Compound  Space group  System  Functional  Remark  Result
monoclinic hafnium(IV) oxide  -  Ba on the Hf site complexed with H at an interstitial site, spin magnetic moments of 1 and 0 μB in charge states -2 and -3, respectively  DD-r2SCAN + one-dimensional multiphonon theory with HSE06 coupling  one charge is never the lowest (negative U); the host also self-traps holes; from an extrapolated curve; other routes probably dominate; such values missed their lab check badly, and real capture can be far faster  direct multiphonon hole capture cross-section at room temperature, charge state -3 1.8e-18 cm²
rutile titanium(IV) oxide  P4₂/mnm  Ru on the Ti site, spin magnetic moments of 2 and 3 μB in charge states +2 and +1, respectively  HSE06 + one-dimensional multiphonon theory  depends on the cell's size; the host also self-traps holes; such values missed their lab check badly, and real capture can be far faster  direct multiphonon hole capture cross-section at room temperature, charge state +1 1.2e-14 cm²; direct multiphonon hole capture cross-section at 150 K, charge state +1 1.6e-14 cm²; direct multiphonon hole capture cross-section at 450 K, charge state +1 9.7e-15 cm²; C_p (300 K, direct multiphonon capture, defect charge q = +1 before capture) 8.5e-08 cm³/s; apparent activation energy E_σ for hole capture at charge +1, from the cross-section near 300 K -0.01 eV
wurtzite AlN  P63mc  interstitial N, net spin 2 μB at charge +1 and 1 μB at charge 0  HISS + one-dimensional multiphonon theory with HSE06 coupling  such values missed their lab check badly, and real capture can be far faster  direct multiphonon hole capture cross-section at room temperature, charge state 0 2.5e-19 cm²
4H-carborundum  P6₃mc  missing Si atom complexed with H at an interstitial site, k configuration on the Si sublattice, M(q = -2) = 1 μ_B, M(q = -3) = 0 μ_B  DD-r2SCAN + one-dimensional multiphonon theory with HSE06 coupling  such values missed their lab check badly, and real capture can be far faster  direct multiphonon electron capture cross-section at room temperature, charge state -2 9.1e-20 cm²
wurtzite gallium mononitride  P6₃mc  B on the Ga site complexed with Fe on the Ga site, spin magnetic moments of 5 and 4 μB in charge states 0 and -1, respectively  HISS + one-dimensional multiphonon theory with HSE06 coupling  other routes probably dominate; such values missed their lab check badly, and real capture can be far faster  direct multiphonon electron capture cross-section at room temperature, charge state 0 3.4e-20 cm²